Computed values

tetragonal Ti2MoNi intermetallic in P4/mmm was studied in r²SCAN, where its interband contribution to ε2 at 0.5 eV equals 70, its interband contribution to ε2 at 0.75 eV equals 49, its interband contribution to ε2 at 1 eV equals 40, its interband contribution to ε2 at 1.25 eV equals 36, its interband contribution to ε2 at 1.5 eV equals 32 and its interband contribution to ε2 at 2 eV equals 36.

Within r²SCAN, rhombohedral YNiCuAl intermetallic in R3m is found to have a formation energy of -0.46 eV per atom.

monoclinic cesium copper uranium telluride CsCuUTe4 in P2_1/m was studied in r2SCAN+rVV10, where its shortest Cu–Te bond length equals 2.53 angstrom, its shortest U–Te bond length equals 2.96 angstrom and its shortest Cs–Te bond length equals 3.65 angstrom.

Within r2SCAN+rVV10, LiLuTeS in P3m1 is found to have a conduction-band density-of-states effective mass of 4.6 m0, an effective density of states at the conduction band edge at 300 K of 2.5e+20 per cm³, an energy difference between the first and second conduction bands of 1.45 eV, a mh* of 0.51 m0, a density-of-states mass md* for holes of 1.3 m0 and a valence-band effective DOS at 300 K of 3.5e+19 per cm³.

Within r²SCAN, tetragonal BaSr2CaPt intermetallic in P4/mmm is found to have a Bader volume averaged over Ba sites of 37.6 Å^3, a Bader volume averaged over Sr sites of 29.8 Å^3, a Bader volume averaged over Ca sites of 79.9 Å^3 and a Bader volume averaged over Pt sites of 49.2 Å^3.

triclinic (N2H6)(C2O2N8) in P-1 was studied in r2SCAN + SOC, where its magnitude of the valence-band spin splitting equals 0.00 meV, its valence-band spin-splitting coefficient α equals 0.00 eV Å, its spin splitting of the conduction band equals 0.00 meV and its conduction-band spin-splitting coefficient α equals 0.00 eV Å.

Within r²SCAN, HfWGa in Pmmn is found to have an avg. Bader charge (Hf) of 1.34 e, an avg. Bader charge (W) of -0.17 e and an avg. Bader charge (Ga) of -1.16 e.

cubic zinc indium selenide ZnIn5Se8 in F-43m was studied in r2SCAN+rVV10, where its colour parameter L* equals 57, its a* (CIELAB colour) equals -1, its CIE 1976 b* coordinate equals -8 and its C*ab equals 8.

CsIn2CrF6 in Pnnm was studied in r2SCAN+U, where its volume equals 19.9 Å^3/atom.

Pd15PtBi4 in P4/mmm was studied in r²SCAN, where its Fermi-level density of states g(EF) in the presence of SOC equals 0.47 per eV per atom.

Within r2SCAN+rVV10, C12H15N3S2 in Cc is found to have an energy separation between the two highest valence bands of 0.00 eV.

Within r²SCAN, CsVO2(SeO3) in P21 is found to have a rate of change of the band gap with pressure of 10.1 meV/GPa, a calculated bandgap volume deformation potential αV of -0.27 eV, a calculated volume deformation potential of the minimum direct band gap of -0.15 eV and a K of 26.9 GPa.